DFT results

Crystal & System & Functional & Remark & Quadrupole coupling C_Q of ²H [MHz] & Field-gradient asymmetry η \\
\hline
amorphous InGaZnO4 of low density (5.24 g/cm³) & H atom (of a hydroxyl; nearest O at 0.973 and 2.17 Å; its O has In at 2.17 Å (which has 6 O), In at 2.17 Å (6 O)) at interstitial H (charge +1; as a hydroxyl; nearest metals In at 2.4 Å, In at 2.6 Å, Ga at 2.9 Å, Ga at 3.0 Å and Zn at 3.2 Å) & DFT (r2SCAN) & such values missed their lab check, which had only other elements; a learned potential made the glass & 0.279 & 0.05 \\